At the r2SCAN meta-GGA level, La$_{5}$PSb$_{4}$ (space group I4/mmm, No. 139) shows a volume per atom of 33.8 Å3/atom.
According to PET-OMat-S (machine-learned potential), Ba2Mg2Sb3 (space group C2/m) has a volume per atom of 35.1 Å3/atom.
According to PET-OMat-S (machine-learned potential), TaPdHg$_{2}$ (space group P4/mmm, No. 123) has a volume per atom of 18.9 Å3/atom.
At the DFT (PBEsol) level, ZrTaMo$_{6}$ (space group Amm2, No. 38) shows a volume per atom of 16.1 Å3/atom.
According to SevenNet-0 (machine-learned potential), BaBiAsO$_{6}$ (space group P312, No. 149) has a volume per atom of 16.1 Å3/atom.
At the DFT-LDA level, Sr2Ir (space group I4/mcm) shows a volume per atom of 27.5 Å3/atom.
According to r2SCAN meta-GGA, InAl3P2SbAs (space group Cm) (+2% biaxial strain in the (100) plane) has a volume per atom of 25.1 Å3/atom.
According to PET-OMat-S (machine-learned potential), Ru2NiAl3 (space group P4/mmm) has a volume per atom of 13.1 Å3/atom.